Task: estimate the LDA on r²SCAN+rVV10 geometries result for an orthorhombic (Pca2_1) HfO2(001) ferroelectric capacitor with N-terminated ZrN(111) electrodes at zero bias (8 cation planes thick, rock-salt ZrN strained to fit the film, abrupt single-domain model, polarization counted from cubic fluorite) (remark: the same calculation in HSE06 missed its lab check; the electrode is strained by up to 6.9%; an electrode reconstructed).
Answer: electron barrier height for polarization directed away from the interface 2.26 eV, electron barrier Φ_e at the interface with positive bound polarization charge 3.37 eV, Φ_p (P pointing away from the interface) 2.11 eV and hole Schottky barrier height with polarization pointing toward the interface 1.01 eV

Task: estimate the RPBE on r²SCAN+rVV10 geometries result for isolated Ca atom on a suspended pristine 1H-WS2 monolayer (remark: not checked against measurements; assumes that the spin changes freely).
Answer: out-of-plane migration barrier through the layer from the landing site 7.68 eV

Q: What does r²SCAN-D4//PBE0-D3(BJ) give for the gas-phase reaction ZnH(vinyl) → ZnH2 + C2H2 (remark: not checked against measurements)?
A: The reaction enthalpy change, ΔH_rxn (298 K) is 173.9 kJ mol⁻¹.

Q: What does r2SCAN give for AuAl in P21/m (r2SCAN structure, axes b < a < c)?
A: The product of bulk resistivity and electron mean free path ρ_0λ (constant λ, conductivity averaged over directions) is 13.6 ×10⁻¹⁶ Ω m².

Q: What does RPBE//rev-vdW-DF2 give for C adatom layer on HfN(100) terminated by both Hf and N atoms (1.03 nm² cell) (remark: not checked against measurements; the program warned about an electronic state)?
A: The E_f per adsorbate at 1.0 nm⁻² (average, referenced to CH4(g) and H2(g)) is 2.94 eV, the E_f per adsorbate at 3.9 nm⁻² (average, referenced to CH4(g) and H2(g)) is 2.75 eV and the E_f per adsorbate at 5.8 nm⁻² (average, referenced to CH4(g) and H2(g)) is 2.98 eV.

Task: estimate the r2SCAN result for a Ga atom (bonded to 4 O; 3.23 Å from the defect) at an O vacancy holding two H (charge +2; as one H on metal and a hydroxyl; the missing O was bonded to 3 Ga; nearest metals Ga at 1.6 Å, Ga at 2.0 Å, Ga at 2.3 Å, Zn at 3.1 Å and Ga at 3.2 Å) in amorphous Ga-Zn-O with Ga:Zn = 2:1 (remark: not checked against measurements; a learned potential made the glass; without the cell's charged background, about 0.2 eV higher per unit of positive charge; with the core hole its sign may differ).
Answer: Ga 1s XPS binding energy shift (initial-state approximation) referenced to the mean of all Ga sites in the defect-free film 0.35 eV and Ga 1s BE shift (initial state only, same atom, defective minus pristine) 0.60 eV

Q: What does PBEsol give for polar o-Hf0.5Zr0.5O2 with 12.5% of the cations replaced by La and 3.12% of the O sites left vacant as compensation (stress-free, one quasi-random Hf14Zr14La4O62 cell, single domain, axis 1 the long one and 3 along the polarization as counted from fluorite) (remark: not checked against measurements)?
A: The C44 is 69 GPa, the C55 is 59 GPa and the C66 is 75 GPa.

Task: estimate the r2SCAN result for an O atom (bonded to 1 In, 1 Ga and 1 Zn; 3.65 Å from the defect) at interstitial H (charge +1; as a hydroxyl; nearest metals Ga at 2.4 Å, Ga at 2.6 Å, In at 2.7 Å, In at 2.8 Å and In at 2.8 Å) in a-InGaZnO4 (remark: not checked against measurements; a learned potential made the glass; without the cell's charged background, about 0.2 eV higher per unit of positive charge; with the core hole its sign may differ).
Answer: O 1s XPS binding energy shift (initial-state approximation) referenced to the mean of all O sites in the defect-free film -0.61 eV and O 1s BE shift (initial state only, same atom, defective minus pristine) 0.09 eV

Task: estimate the CCSD(T)//ωB97X-D3(BJ) result for the gas-phase ion-pair dissociation e⁻ + NiOI → NiI⁺ + O⁻ + e⁻ (remark: not checked against measurements; a ground state's spin is unsure).
Answer: thermochemical threshold at 0 K 10.54 eV

Task: estimate the RPBE result for W_4/NH-TiN(111) (full NH layer on the next N sites) (unreacted with the surface) (remark: the same calculation in r2SCAN+rVV10 missed its lab check; a larger cell may hold a lower, longer shape; rests on an intact structure that is metastable against reacting with the surface; an idealized termination).
Answer: energy of the heaped or upright form less the flat-lying form -4.01 eV

Q: What does r2SCAN give for antipolar orthorhombic (Pbca) HfO2 with Al on 12.5% of the cation sites and compensating vacancies on 3.12% of the O sites, with the dopants filling adjacent cation planes in turn, normal to the polar phase's b axis (stress-free, Hf28Al4O62 cell) (remark: not checked against measurements)?
A: The shortest lattice parameter of the pseudocubic cell is 4.951 angstrom, the b_pc (a_pc ≤ b_pc ≤ c_pc) is 5.032 angstrom and the max(a_pc, b_pc, c_pc) is 5.197 angstrom.

Q: What does rev-vdW-DF2 give for MoI4 adsorbed on Mo/Si-terminated tetragonal MoSi2(110) (remark: this method missed its lab check)?
A: The adsorbate binding energy (negative = attractive) is -6.08 eV and the E_form (ref. Mo(s), HI(g), H2(g)) is -7.02 eV.

Q: What does RPBE-D3//r²SCAN+rVV10 give for propene adsorbed on hydroxylated α-Al2O3(0001), with 15.3 bridging OH per nm² (coverage 0.73 per nm², intact) (remark: not checked against measurements)?
A: The electronic adsorption energy ΔE_ads, exothermic negative is -0.43 eV.

Task: estimate the rev-vdW-DF2 result for SiF2N(CH3)2* on Co/Si-terminated CoSi(100) (remark: this method missed its lab check).
Answer: E_form relative to CH4, NH3, SiH4, HF and H2 gases -3.07 eV

Task: estimate the r2SCAN result for (W_Ga + H) near the a-SiO2/a-InGaZnO4 interface (model 2) (2.5 Å into the amorphous InGaZnO4 from interface 1) (remark: one site in one model; includes a wider rearrangement of the stack; the passivant doesn't stay bonded at the defect; an unsure charge correction; its depth differs with its charge; not checked against measurements).
Answer: E_b(H) referenced to H interstitial 5.0 Å inside a-InGaZnO4, bound > 0, E_F = E_V of a-InGaZnO4 0.68 eV and energy to release H to an interstitial site 5.0 Å into amorphous InGaZnO4, Fermi level at the CBM of amorphous InGaZnO4 0.68 eV

Task: estimate the PBE0-D3(BJ) result for the gas-phase reaction Ag(iPrCp) → Ag + iPrCp (remark: not checked against measurements).
Answer: bond strength as the dissociation enthalpy at T = 298 K 133.5 kJ mol⁻¹ and ΔS of reaction at T = 298 K and p = 1 bar 130 J/(mol K)